Computed values

Q: What does DFT-PBEsol give for the Fe₂Ni (0001) surface (P3̄m1) (7.2 Å thick film)?
A: The work function is 4.04 eV.

Task: estimate the DFT-PBE result for the (11-20) surface of TaNbC (P3m1) (7.8 Å film).
Answer: work function 3.55 eV

Task: estimate the DFT (r2SCAN) result for a (001)-oriented film of In (thickness ~11 Å, Sn replacing the outermost In atoms).
Answer: work function 4.19 eV

Task: estimate the WC result for the TiPdSi₂ (010) surface (Pmc2₁) (9.5 Å thick film).
Answer: work function 4.60 eV

Q: What does revPBE give for the Ni₂GeSi (010) surface (Pmc2₁) (11.5 Å thick film)?
A: The work function is 3.92 eV.

Task: estimate the DFT-PBE result for the (001) surface of HfTiN2 (Pmmn) (6.2 Å film).
Answer: work function 3.43 eV

Task: estimate the DFT (LDA) result for the ZrCoH₃ (100) surface (Cmcm) (3.5 Å thick film).
Answer: work function 3.97 eV

Task: estimate the PBE+D3(BJ) result for a sheet of Ca2CuO2Br2 (I4/mmm) (2 layers).
Answer: work function 5.47 eV

Task: estimate the DFT-PBEsol result for the CoPd (112̄0) surface (P6̄m2) (6.6 Å thick film).
Answer: work function 4.68 eV

Task: estimate the DFT-PBE result for the TiGeSi (100) surface (Fdd2) (6.1 Å thick film).
Answer: work function 4.00 eV

Task: estimate the DFT-PBE result for a (0001)-oriented film of Co (thickness ~10 Å, Ni replacing the outermost Co atoms).
Answer: work function 4.95 eV

Q: What does PBE+U give for the (100) facet of VO₂(R) (6.9 Å thick film)?
A: The work function is 6.08 eV.
As measured, VO2 (P21/c) has a work function of 4.81 eV.